When a lone Zn adatom on Ti-terminated TiN(111) with nothing else adsorbed is calculated with transition-state theory on r2SCAN+rVV10 with rev-vdW-DF2's prefactor (remark: this method missed its lab check on barriers; the program warned about an electronic state; the slab's magnetism may be an artefact), the Γ_hop per path in the easiest direction at 25 °C is 2.1e+10 s⁻¹ and the Γ_hop per path in the easiest direction at 100 °C is 5.2e+10 s⁻¹.
When an isolated Rh adatom on one pseudomorphic Rh layer grown on Cu(111) is calculated with transition-state theory on PBEsol (remark: not checked against measurements; the added element's arrangement is assumed; the prefactor is assumed, and may be tenfold off; only a scale, as the barrier is under 3 kT), the Γ_hop per path in the easiest direction at 100 °C is 6.7e+11 s⁻¹, the Γ_hop per path in the easiest direction at 250 °C is 1.9e+12 s⁻¹ and the Γ_hop per path in the easiest direction at 400 °C is 3.6e+12 s⁻¹.
When a single Co adatom on Ru(0001) covered by one pseudomorphic Rh layer is calculated with transition-state theory on RPBE with r2SCAN+rVV10's prefactor (remark: not checked against measurements; the added element's arrangement is assumed), the Γ_hop per path in the easiest direction at 25 °C is 2.8e+09 s⁻¹, the Γ_hop per path in the easiest direction at 100 °C is 1e+10 s⁻¹ and the Γ_hop per path in the easiest direction at 250 °C is 4.5e+10 s⁻¹.
We ran transition-state theory on RPBE on an isolated Si adatom on Ni(111) (remark: the same calculation in r2SCAN+rVV10 missed its lab check on barriers) and found that its Γ_hop per path in the easiest direction at 25 °C is 5.3e+10 s⁻¹ and its Γ_hop per path in the easiest direction at 100 °C is 1.3e+11 s⁻¹.
We ran transition-state theory on RPBE with r2SCAN+rVV10's prefactor on an isolated Ag adatom on Pt(111) (remark: the same calculation in r2SCAN+rVV10 missed its lab check on barriers; only a scale, as the barrier is under 3 kT) and found that its Γ_hop per path in the easiest direction at 250 °C is 1.7e+11 s⁻¹ and its Γ_hop per path in the easiest direction at 400 °C is 2.8e+11 s⁻¹.
When an isolated Pt adatom on Pd(111) is calculated with transition-state theory on r2SCAN+rVV10 with PBEsol's prefactor (remark: this method missed its lab check on barriers; the slab's magnetism may be an artefact), the Γ_hop per path in the easiest direction at 25 °C is 4.3e+09 s⁻¹, the Γ_hop per path in the easiest direction at 100 °C is 1.4e+10 s⁻¹ and the Γ_hop per path in the easiest direction at 250 °C is 5.8e+10 s⁻¹.
When a single Mo adatom on W(110) under 3% of biaxial compression is calculated with transition-state theory on r2SCAN+rVV10 (remark: not checked against measurements), the Γ_hop per path in the easiest direction at 25 °C is 0.090 s⁻¹, the Γ_hop per path in the easiest direction at 100 °C is 44 s⁻¹, the Γ_hop per path in the easiest direction at 250 °C is 50000 s⁻¹ and the Γ_hop per path in the easiest direction at 400 °C is 2.5e+06 s⁻¹.
We ran transition-state theory on RPBE with r2SCAN+rVV10's prefactor on the Cu monomer on Mo(110) with a quarter of the first-layer atoms replaced by Au (remark: not checked against measurements; the added element's arrangement is assumed) and found that its Γ_hop per path in the easiest direction at 25 °C is 6300 s⁻¹, its Γ_hop per path in the easiest direction at 100 °C is 330000 s⁻¹, its Γ_hop per path in the easiest direction at 250 °C is 3e+07 s⁻¹ and its Γ_hop per path in the easiest direction at 400 °C is 3.6e+08 s⁻¹.
When an isolated Ir adatom on Ir(111) with 0.25 ML of Mn substituted into the surface layer is calculated with transition-state theory on PBEsol (remark: not checked against measurements; the added element's arrangement is assumed), the Γ_hop per path in the easiest direction at 25 °C is 12000 s⁻¹, the Γ_hop per path in the easiest direction at 100 °C is 570000 s⁻¹, the Γ_hop per path in the easiest direction at 250 °C is 4.5e+07 s⁻¹ and the Γ_hop per path in the easiest direction at 400 °C is 5e+08 s⁻¹.
We ran transition-state theory on r2SCAN+rVV10 with PBEsol's prefactor on a single Rh adatom on a 2-ML pseudomorphic Ru film on Rh(111) (remark: not checked against measurements; the slab's magnetism may be an artefact; the added element's arrangement is assumed) and found that its Γ_hop per path in the easiest direction at 25 °C is 17000 s⁻¹, its Γ_hop per path in the easiest direction at 100 °C is 770000 s⁻¹, its Γ_hop per path in the easiest direction at 250 °C is 6.1e+07 s⁻¹ and its Γ_hop per path in the easiest direction at 400 °C is 6.9e+08 s⁻¹.
We ran transition-state theory on r2SCAN+rVV10 with RPBE's prefactor on a single Ru adatom on Co(0001) with Mo in a quarter of its top layer (remark: not checked against measurements; functionals disagree on its spin; the added element's arrangement is assumed) and found that its Γ_hop per path in the easiest direction at 25 °C is 1.1e+08 s⁻¹, its Γ_hop per path in the easiest direction at 100 °C is 8.1e+08 s⁻¹, its Γ_hop per path in the easiest direction at 250 °C is 8.3e+09 s⁻¹ and its Γ_hop per path in the easiest direction at 400 °C is 3e+10 s⁻¹.
When an isolated Mg adatom on clean Ta-terminated θ-TaN(0001) is calculated with transition-state theory on RPBE with rev-vdW-DF2's prefactor (remark: the same calculation in r2SCAN+rVV10 missed its lab check on barriers), the Γ_hop per path in the easiest direction at 25 °C is 2.2e+10 s⁻¹ and the Γ_hop per path in the easiest direction at 100 °C is 5.8e+10 s⁻¹.
We ran transition-state theory on RPBE with r2SCAN+rVV10's prefactor on a lone Cu adatom on the bare (010) face of NiSi (space group No. 62 in the Pnma setting, b shortest) (remark: the same calculation in r2SCAN+rVV10 missed its lab check on barriers; the adatom is metastable, as it's lower once it enters or rearranges the surface; the thin slab distorts; the surface is metastable, as it has a lower form) and found that its Γ_hop per path in the easiest direction at 25 °C is 1e+06 s⁻¹, its Γ_hop per path in the easiest direction at 100 °C is 2.1e+07 s⁻¹, its Γ_hop per path in the easiest direction at 250 °C is 6.9e+08 s⁻¹ and its Γ_hop per path in the easiest direction at 400 °C is 4.8e+09 s⁻¹.
We ran transition-state theory on PBEsol with r2SCAN+rVV10's prefactor on a single Cl adatom on Ag(111) (remark: the same calculation in r2SCAN+rVV10 missed its lab check on barriers) and found that its Γ_hop per path in the easiest direction at 25 °C is 8.1e+10 s⁻¹.
We ran transition-state theory on rev-vdW-DF2 with r2SCAN+rVV10's prefactor on a single Ti adatom on bare Si(100), with buckled dimers (p(2×2)) (remark: the same calculation in r2SCAN+rVV10 missed its lab check on barriers; assumes that the spin changes freely along the path) and found that its Γ_hop per path in the easiest direction at 25 °C is 3.5e-14 s⁻¹, its Γ_hop per path in the easiest direction at 100 °C is 7.2e-09 s⁻¹, its Γ_hop per path in the easiest direction at 250 °C is 0.0083 s⁻¹ and its Γ_hop per path in the easiest direction at 400 °C is 19 s⁻¹.
When the Mo monomer on Ta(110) with a quarter of the first-layer atoms replaced by Al is calculated with transition-state theory on r2SCAN+rVV10 (remark: not checked against measurements; the added element's arrangement is assumed), the Γ_hop per path in the easiest direction at 25 °C is 1.2e-09 s⁻¹, the Γ_hop per path in the easiest direction at 100 °C is 2.8e-05 s⁻¹, the Γ_hop per path in the easiest direction at 250 °C is 2.7 s⁻¹ and the Γ_hop per path in the easiest direction at 400 °C is 1600 s⁻¹.